First-principles data

When the reaction Al(N(CH3)2)3* → Al(N(CH3)2)2* + N(CH3)2* on Al/Ni-terminated NiAl(110) precovered with 12.2 Al per nm² (lateral cell area: 1.64 nm²) is calculated with RPBE//rev-vdW-DF2, the activation barrier from the adsorbed reactant is 0.63 eV, the energy of the transition state relative to the gas-phase reactant is -0.02 eV and the energy of the transition state less that on the clean surface, both relative to the gas is 0.09 eV.
We ran rev-vdW-DF2 on the reaction CH3CHCH* → CH3CCH* + H* on Rh(100) (remark: this method missed its lab check) and found that its activation barrier from the adsorbed reactant is 0.07 eV.
We ran RPBE//rev-vdW-DF2 on the reaction SiH3CH3* → SiH2CH3* + H* on Ni/Si-terminated NiSi(111) precovered with 2.6 PF3 per nm² (1.16 nm² cell) (remark: the reactant is unbound in this method, so this means little) and found that its activation barrier from the adsorbed reactant is 0.68 eV.
We ran rev-vdW-DF2 on the reaction EtCpH* → (EtCp)* + H* on Al/Ru-terminated RuAl(110) (EtCpH: 1-ethylcyclopentadiene) (remark: this method missed its lab check) and found that its activation barrier from the adsorbed reactant is 0.46 eV and its energy of the transition state relative to the gas-phase reactant is -1.72 eV.